Relaxed structures from a DFT study of 4H-SiC (P63mc) with Ti on 1.56% of the C sites (7.6×10²⁰ cm⁻³); periodic array of neutral dopants, site beside 4 Si (quasi-cubic), at the undoped r2SCAN lattice

They can include metastable forms, forms that only their symmetry keeps from distorting, and reference structures, such as a clean host or a free molecule. Many lattices were held, and may come from another functional.

A doped cell (63 C, 64 Si and 1 Ti atoms), relaxed in r2SCAN on the undoped crystal's lattice:
128
Lattice="0 0 10.0772 12.3113 0 0 -6.1556 10.6619 0" pbc="T T T"
Si 6.156 0.009 0.003
Si 4.619 2.68 0.002
Si 7.692 2.68 0.002
Si -3.074 5.335 0.009
Si 3.074 5.335 0.009
Si 6.156 5.343 0.014
Si -1.529 7.995 0.004
Si 1.529 7.995 0.004
Ti 6.156 9.668 1.557
C 3.2 0.027 1.871
C 6.156 0.007 1.883
C 9.111 0.027 1.871
C 1.539 2.619 1.87
C 10.772 2.619 1.87
C 4.627 2.682 1.888
C 7.684 2.682 1.888
C -3.064 5.319 1.893
C 0 5.304 1.878
C 3.064 5.319 1.893
C 6.156 5.348 1.899
C -4.585 7.992 1.913
C -1.525 7.984 1.889
C 1.525 7.984 1.889
C 4.585 7.992 1.913
Si 0 1.524 2.42
Si 3.093 1.787 2.51
Si 6.156 1.783 2.519
Si 9.218 1.787 2.51
Si -1.527 4.396 2.506
Si 1.527 4.396 2.506
Si 4.612 4.45 2.523
Si 7.699 4.45 2.523
Si -3.061 7.098 2.53
Si 0 7.078 2.516
Si 3.061 7.098 2.53
Si -1.486 9.766 2.515
Si 1.486 9.766 2.515
Si 6.156 7.1 2.564
Si -4.255 9.722 2.735
Si 4.255 9.722 2.735
C 0 1.741 4.379
C 3.086 1.766 4.409
C 6.156 1.775 4.414
C 9.226 1.766 4.409
C -1.536 4.426 4.399
C 1.536 4.426 4.399
C 4.618 4.443 4.418
C 7.693 4.443 4.418
C -3.07 7.09 4.424
C 0 7.092 4.412
C 3.07 7.09 4.424
C 6.156 7.114 4.447
C -1.524 9.763 4.411
C 1.524 9.763 4.411
C -4.562 9.746 4.544
C 4.562 9.746 4.544
Si 6.156 0 5.043
Si -1.523 2.648 4.999
Si 1.523 2.648 4.999
Si 4.617 2.664 5.037
Si 7.694 2.664 5.037
Si -3.068 5.315 5.038
Si 0 5.313 5.028
Si 3.068 5.315 5.038
Si -1.532 7.985 5.04
Si 1.532 7.985 5.04
Si 6.156 10.656 5.026
Si 3.126 0.003 5.08
Si 9.185 0.003 5.08
Si 6.156 5.327 5.051
Si -4.595 7.968 5.088
Si 4.595 7.968 5.088
C 0 0.01 6.919
C 3.113 0.003 6.937
C 6.156 0.004 6.931
C 9.199 0.003 6.937
C -1.542 2.68 6.887
C 1.542 2.68 6.887
C 4.62 2.671 6.927
C 7.691 2.671 6.927
C -3.078 5.333 6.928
C 0 5.329 6.92
C 3.078 5.333 6.928
C 6.156 5.336 6.939
C -1.535 7.995 6.928
C 1.535 7.995 6.928
C -4.612 7.99 6.961
C 4.612 7.99 6.961
Si 1.574 0.915 7.49
Si 10.737 0.915 7.49
Si 0 3.55 7.538
Si 3.077 3.558 7.55
Si 9.234 3.558 7.55
Si 4.631 0.901 7.571
Si 7.68 0.901 7.571
Si 6.156 3.561 7.563
Si -1.537 6.217 7.557
Si 1.537 6.217 7.557
Si 4.615 6.216 7.575
Si 7.696 6.216 7.575
Si -3.067 8.887 7.564
Si 0 8.888 7.561
Si 3.067 8.887 7.564
Si 6.156 8.891 7.559
C 1.619 0.949 9.354
C 10.692 0.949 9.354
C 0 3.549 9.438
C 3.086 3.572 9.444
C 9.225 3.572 9.444
C 6.156 8.907 9.436
C 4.629 0.903 9.456
C 7.683 0.903 9.456
C 6.156 3.57 9.457
C -1.538 6.222 9.451
C 1.538 6.222 9.451
C 4.618 6.227 9.47
C 7.694 6.227 9.47
C -3.065 8.894 9.456
C 0 8.893 9.454
C 3.065 8.894 9.456
Si 0 0.184 9.735
Si 3.092 0.011 10.067
Si 9.22 0.011 10.067
Si 1.555 2.682 10.071
Si 10.756 2.682 10.071
Si 0 5.324 10.071
Si -4.593 8.002 10.068
Si 4.593 8.002 10.068
